compound; symmetry; case; functional; average Cl–Zn bond length (3 bonds of the defect Cl, 64-site supercell, single k-point) [angstrom]
ZnTe; F-43m; Cl on Te's site, charge +1, C3v symmetry; HSE06 at r2SCAN's lattice; 2.599